Computed values

formula & symmetry & case & method & Fermi-contact part of the iron hyperfine field (HFF) [T] \\
\hline
Fe3V2O10 & P-1 & element: Fe & r2SCAN, contact part & 28.3 \\
ZnMn4Fe2O7 & C2/m & element: Fe & r2SCAN, contact part & 28.6 \\
Li$_2$NiFe$_2$O$_5$ & Cmcm, no. 63 & element: Fe & r2SCAN, contact part & 30.7 \\